Calculated properties

reaction 1/2 [ScI3]2(g) + 5/2 SiH3N(CH3)2(g) → ScSi(s) + 5/2 CH3NCH2(g) + 3/2 SiI2(g) + 5 H2(g) by r²SCAN+rVV10//rev-vdW-DF2 (remark: this method missed its lab check, putting depositions too far uphill) → ZPE-uncorrected reaction energy (electronic energies only) 7.70 eV, Gibbs free energy change at 200 °C for gaseous reactants and products each at 1 bar 3.35 eV, Gibbs free energy change at 300 °C for gaseous reactants and products each at 1 bar 2.59 eV, Gibbs free energy change at 400 °C for gaseous reactants and products each at 1 bar 1.82 eV
reaction WH2Cp2(g) + 10 H2O(g) → W(s) + 10 CO(g) + 16 H2(g) by RPBE//rev-vdW-DF2 (remark: this method missed its lab check, putting depositions too far uphill) → ZPE-uncorrected reaction energy (electronic energies only) 13.68 eV, Gibbs free energy change at 200 °C for gaseous reactants and products each at 1 bar 0.92 eV, Gibbs free energy change at 300 °C for gaseous reactants and products each at 1 bar -1.06 eV, Gibbs free energy change at 400 °C for gaseous reactants and products each at 1 bar -3.07 eV
reaction Zn(C2H5)2(g) + 1/2 [NiCl2]2(g) → Ni(s) + ZnCl2(g) + C2H4(g) + C2H6(g) by RPBE//rev-vdW-DF2 (remark: this method missed its lab check, putting depositions too far uphill) → ZPE-uncorrected reaction energy (electronic energies only) -2.21 eV, Gibbs free energy change at 200 °C for gaseous reactants and products each at 1 bar -2.97 eV, Gibbs free energy change at 300 °C for gaseous reactants and products each at 1 bar -3.12 eV, Gibbs free energy change at 400 °C for gaseous reactants and products each at 1 bar -3.26 eV
reaction of Mo(PF<sub>3</sub>)<sub>6</sub> gas with 2 N<sub>2</sub>O gas to form solid molybdenum, 2 POF<sub>3</sub>(g), 4 PF<sub>3</sub>(g) and 2 N<sub>2</sub>(g) by rev-vdW-DF2 (remark: this method missed its lab check, putting depositions too far uphill) → ZPE-uncorrected reaction energy (electronic energies only) -3.04 eV, Gibbs free energy change at 200 °C for gaseous reactants and products each at 1 bar -7.32 eV, Gibbs free energy change at 300 °C for gaseous reactants and products each at 1 bar -8.12 eV, Gibbs free energy change at 400 °C for gaseous reactants and products each at 1 bar -8.92 eV
reaction Ru(hfac)2(CO)2(g) + 4 N2H4(g) → Ru(s) + 6 HCN(g) + 6 CO(g) + N2(g) + 12 HF(g), hfac: hexafluoroacetylacetonate by r²SCAN+rVV10//rev-vdW-DF2 (remark: this method missed its lab check, putting depositions too far uphill) → ZPE-uncorrected reaction energy (electronic energies only) 8.70 eV, Gibbs free energy change at 200 °C for gaseous reactants and products each at 1 bar -7.95 eV, Gibbs free energy change at 300 °C for gaseous reactants and products each at 1 bar -11.06 eV, Gibbs free energy change at 400 °C for gaseous reactants and products each at 1 bar -14.16 eV
reaction TiCpCl3(g) + 17/3 SiH2Cl2(g) → TiSi2(s) + 5/3 CH3CCH(g) + 11/3 SiCl2(g) + 4/3 H2(g) + 7 HCl(g) by optB88-vdW//rev-vdW-DF2 (remark: this method missed its lab check, putting depositions too far uphill) → ZPE-uncorrected reaction energy (electronic energies only) 13.76 eV, Gibbs free energy change at 200 °C for gaseous reactants and products each at 1 bar 8.63 eV, Gibbs free energy change at 300 °C for gaseous reactants and products each at 1 bar 7.64 eV, Gibbs free energy change at 400 °C for gaseous reactants and products each at 1 bar 6.65 eV
reaction Al(C2H5)3(g) + 1/2 [Cu(Me-amd)]2(g) → Cu(s) + Al(Me-amd)(C2H5)2(g) + C2H4(g) + 1/2 H2(g), Me-amd: N,N'-dimethylacetamidinate by r²SCAN+rVV10//rev-vdW-DF2 (remark: this method missed its lab check, putting depositions too far uphill) → ZPE-uncorrected reaction energy (electronic energies only) -1.28 eV, Gibbs free energy change at 200 °C for gaseous reactants and products each at 1 bar -2.06 eV, Gibbs free energy change at 300 °C for gaseous reactants and products each at 1 bar -2.20 eV, Gibbs free energy change at 400 °C for gaseous reactants and products each at 1 bar -2.34 eV
reaction Ir(CH2CHCH2)3(g) → Ir(s) + CH2CCH2(g) + 3 C2H2(g) + 5/2 H2(g) by optB88-vdW//rev-vdW-DF2 (remark: this method missed its lab check, putting depositions too far uphill) → ZPE-uncorrected reaction energy (electronic energies only) 7.25 eV, Gibbs free energy change at 200 °C for gaseous reactants and products each at 1 bar 2.45 eV, Gibbs free energy change at 300 °C for gaseous reactants and products each at 1 bar 1.61 eV, Gibbs free energy change at 400 °C for gaseous reactants and products each at 1 bar 0.78 eV